When a Hf atom occupying a Zr lattice site (12-fold site) in ordered Zr0.75Ti0.25Rh (P4/mmm) (1 out of 12) is calculated with MACE-MPA-0 (machine-learned potential), the substitution energy E_sub is -0.2 eV. When a neutral Nb vacancy in ScSi2NbO8 (I-4) (cell size N_atoms = 48) is calculated with HSE (remark: doubtful), the computed max. energy gap near EF is 1.078 eV. We ran r²SCAN on La4HfAs5 (I4) and found that its lattice parameter a is 9.496 Å, its c lattice constant is 6.093 Å, its density ρ is 6.702 g/cc, its average nearest-neighbor distance is 2.868 Å and its shortest nearest-neighbor distance is 2.748 Å. When Mg3Sc4Al (P4/mmm) is calculated with GGA-PBEsol, the volume per atom is 22 A^3/atom. When a (110)-oriented slab of Li2CdSb (thickness of about 7 Å, with substitution of the outermost Cd by Tl) is calculated with r²SCAN, the density of states within about 0.2 eV of the Fermi energy is 0.104 states/eV per atom. When CuPSe (Pnma) is calculated with MACE-MPA-0 (machine-learned potential), the volume per atom is 20 A^3/atom. When the (100) face of Mg2V3O8 (C2/m) (14.6-Å-thick slab) is calculated with GGA-PBEsol, the computed Eg is 0.0 eV. We ran SevenNet-0 (machine-learned potential) on MgLaYAg (P4mm) and found that its volume per atom is 28 A^3/atom. When LaYBiTe (R3m) is calculated with SCAN+rVV10, the density of states within about 0.4 eV of the Fermi energy is 0.432 states/eV per atom. We ran GGA-PBEsol on K2Ag2GeSe4 (Fddd) and found that its volume per atom is 27 A^3/atom. When MgYIn (P-62m) is calculated with TASK, the density of states within about 0.4 eV of the Fermi energy is 0.182 states/eV per atom. We ran r²SCAN+D3(BJ)-ATM on the (010) surface of Y2Zr2O7 (C2/m) (9.4 Å film) and found that its electron affinity χ is 1.8 eV. We ran HSE on a (110) film of Y2ZnIn (about 8 Å thick, with Cd for the outermost In) (remark: doubtful) and found that its density of states within about 0.2 eV of the Fermi energy is 0.680 states/eV per atom. When MnFe2Co8Ni (Cmm2) is calculated with GGA-PBEsol (remark: doubtful), the lowest optical-branch frequency at the BZ center (negative for an imaginary mode) is 155.9 1/cm. When an Ir atom occupying a Co lattice site (site 3 of 3) in Mn3Co5Ni2 (P4/mmm) (x_Ir = 20%) is calculated with LDA (remark: not the ground state), the density of states within about 0.4 eV of the Fermi energy is 1.485 states/eV per atom and the electron spin polarization in an energy window around EF is -5.86 %. When the (101) face of SrCoZnP (P4/nmm) (7.0-Å-thick slab) is calculated with r²SCAN, the density of states within about 0.2 eV of the Fermi energy is 0.418 states/eV per atom and the largest atomic spin magnetic moment is 0.000 μ_B.